TaV5C4 (C2/m), (100) surface, 18.4 Å film
functional: DFT-r2SCAN
DOS near EF (about ±0.2 eV): 0.704 states/eV per atom

(010) CoCu5Al4 surface (C2/m), d_slab = 5.9 Å
functional: DFT-HSE06
DOS near EF (about ±0.2 eV): 0.348 states/eV per atom
largest local magnetic moment (spin contribution): 1.973 μ_B

(101) SrNi2Ge2 surface (I4/mmm), d_slab = 15.3 Å
functional: DFT-r2SCAN
DOS near EF (about ±0.2 eV): 0.510 states/eV per atom

(11-20) Pt2Zn4AlSi surface (P-6m2), d_slab = 10.4 Å
functional: BLYP
DOS near EF (about ±0.2 eV): 0.265 states/eV per atom